GGA-PBEsol gives monoclinic NbHfO4 (P2_1/m, No. 11) a density of states within about 0.4 eV of the Fermi level of 0.350 states/eV per atom.

LDA gives cubic BaSb2 (Pa-3, No. 205) a density of states within about 0.4 eV of the Fermi level of 1.316 states/eV per atom.

r²SCAN predicts that Hf2Zr5N7 (C2/m) (C2/m order with 33% unlike pairs) has a density of states within about 0.4 eV of the Fermi level of 0.312 states/eV per atom and an energy relative to the C2/m order with 38% unlike pairs of 3.585 meV/atom.

LDA gives monoclinic WPt2SnS8 (Cm, No. 8) (remark: doubtful: the average over energy may be far from the value at the Fermi level itself, and can even change the other way) a density of states within about 0.4 eV of the Fermi level of 0.278 states/eV per atom.

PW91 gives cubic Rh4PdNiS8 (F-43m, No. 216) a density of states within about 0.4 eV of the Fermi level of 0.628 states/eV per atom.

GGA-PBEsol gives monoclinic Ge4WSnO8 (P2/m, No. 10) a density of states within about 0.4 eV of the Fermi level of 0.195 states/eV per atom.

PBE+D3(BJ) gives orthorhombic ordered Al1.5Ga1.5N2Sb (Amm2, No. 38) (remark: doubtful) a density of states within about 0.4 eV of the Fermi level of 0.262 states/eV per atom.

LDA gives rhombohedral In6O (R-3m, No. 166) a density of states within about 0.4 eV of the Fermi level of 0.409 states/eV per atom.

SCAN gives monoclinic Sn4Cu3Ag7Pd2 (Pm, No. 6) (uniaxially strained by -3.6% along [001], zero transverse strain) a density of states within about 0.4 eV of the Fermi level of 0.293 states/eV per atom.

r²SCAN predicts that Li13Sn5 (P-3m1) (-0.8% uniaxial strain along [1-100]) has a density of states within about 0.4 eV of the Fermi level of 0.176 states/eV per atom, an energy relative to the unstrained cell of 0.256 meV/atom and a uniaxial stress, positive in tension of -0.535 GPa.

GGA-PBE predicts that monoclinic W6C5 (C2/m, No. 12) has a density of states within about 0.4 eV of the Fermi level of 0.346 states/eV per atom.

GGA-PBE predicts that Ti2NbVO8 (Immm) (-2.4% biaxial strain in the (010) plane) has a density of states within about 0.4 eV of the Fermi level of 0.335 states/eV per atom, a spin polarisation near the Fermi level of 74.46 % and a largest spin moment on one atom of 1.621 μB.

GGA-PBE predicts that monoclinic TaZrAlC3 (C2, No. 5) has a density of states within about 0.4 eV of the Fermi level of 0.181 states/eV per atom.

r²SCAN predicts that Ta3SbS10 (P4mm) has a density of states within about 0.4 eV of the Fermi level of 0.265 states/eV per atom.

revPBE+D3(BJ) gives In5GaSbBi5 (Pmm2) (+2% uniaxial strain along [010]) a density of states within about 0.4 eV of the Fermi level of 0.367 states/eV per atom.

LDA gives orthorhombic NbTi2VSi8 (Amm2, No. 38) a density of states within about 0.4 eV of the Fermi level of 0.444 states/eV per atom.

vdW-DF-cx gives monoclinic VMo2TiTe8 (Pm, No. 6) (-1.2% (001) biaxial strain) a density of states within about 0.4 eV of the Fermi level of 0.505 states/eV per atom.

GGA-PBE gives orthorhombic Mo2WTaAs4 (Pmm2, No. 25) (fixed TaWMo2P4 cell) a density of states within about 0.4 eV of the Fermi level of 0.445 states/eV per atom.

LDA gives HfSnO2 (P321) a density of states within about 0.4 eV of the Fermi level of 0.419 states/eV per atom.

r²SCAN predicts that monoclinic Al8Cu3Ir (C2, No. 5) has a density of states within about 0.4 eV of the Fermi level of 0.326 states/eV per atom.

r²SCAN gives Sr3Ir2S7 (C2/m) a density of states within about 0.4 eV of the Fermi level of 0.463 states/eV per atom.

GFN1-xTB (tight binding) predicts that Ge3Si5C4 (Pm) (at 5 GPa) has a density of states within about 0.4 eV of the Fermi level of 0.183 states/eV per atom.

GGA-PBEsol gives orthorhombic Zn3Cd3S5Se (Pmm2, No. 25) (pressure: 8 GPa) (remark: doubtful) a density of states within about 0.4 eV of the Fermi level of 0.113 states/eV per atom.

GGA-PBE gives monoclinic SnCdAu10 (C2, No. 5) (+1.5% equibiaxial strain in (001), other strain components zero) a density of states within about 0.4 eV of the Fermi level of 0.297 states/eV per atom, an energy relative to the unstrained cell of 6.586 meV/atom and a mean in-plane stress, positive in tension of 3.687 GPa.

GGA-PBE predicts that cubic ZnPt3O4 (Pm-3n, No. 223) has a density of states within about 0.4 eV of the Fermi level of 0.259 states/eV per atom.

RPBE predicts that TiPd6Ge3Si3 (P3m1) (remark: not the ground state) has a density of states within about 0.4 eV of the Fermi level of 0.523 states/eV per atom, a spin polarisation near the Fermi level of 10.83 % and a largest spin moment on one atom of 0.742 μB.

GGA-PBEsol predicts that monoclinic SbNO (P2_1/c, No. 14) (remark: doubtful) has a density of states within about 0.4 eV of the Fermi level of 0.083 states/eV per atom.

r²SCAN gives In3Na5O4 (Pmm2) (-0.5% uniaxial strain along [010]) (remark: doubtful) a density of states within about 0.4 eV of the Fermi level of 0.114 states/eV per atom.

LDA predicts that orthorhombic Al2BaSi2 (Pnma, No. 62) has a density of states within about 0.4 eV of the Fermi level of 0.147 states/eV per atom.

GGA-PBEsol predicts that monoclinic VTi2WO8 (Pm, No. 6) has a density of states within about 0.4 eV of the Fermi level of 0.373 states/eV per atom, a spin polarisation near the Fermi level of 41.59 % and a largest spin moment on one atom of 1.186 μB.

PBE+D3(BJ) predicts that As (Imma) (at 2 GPa) has a density of states within about 0.4 eV of the Fermi level of 0.143 states/eV per atom and an enthalpy relative to the Cmce structure of -45.84 meV/atom.

GGA-PBE predicts that rhombohedral AgLi2Ge (R-3m, No. 166) (pressure: 6 GPa) has a density of states within about 0.4 eV of the Fermi level of 0.180 states/eV per atom.